Simulation summary

Q: What does r2SCAN+rVV10 give for a surface Hf atom (bonded to 4 F and 4 O; 2.2 Å below the adsorbate-free surface's top heavy atom) beside intact adsorbed W(CO)6 on fluorinated monoclinic HfO2(-111), with 18.3 F per nm² (coverage 0.76 per nm²) (remark: the surface is metastable, as it has a lower form; a bond of the surface opens)?
A: The smallest bond length d(Hf–F) is 1.89 Å, the longest Hf–F bond is 2.23 Å, the smallest bond length d(Hf–O) is 2.10 Å and the longest Hf–O bond is 2.40 Å.